Crystal & Case & Functional & Remark & ¹⁷O C_Q [MHz] & Quadrupolar asymmetry \\
\hline
a-InGaZnO$_4$ (low density, 5.53 g/cc) & O atom (bonded to 2 In and 2 Zn; 2.71 Å from the defect) at interstitial H (charge -1; as H on metal; nearest metals Ga at 1.6 Å, In at 2.5 Å, In at 2.5 Å, Zn at 2.6 Å and Ga at 2.6 Å) & DFT-r2SCAN & such values missed their lab check; a learned potential made the glass; usually not the lowest form at this charge & -1.64 & 0.38 \\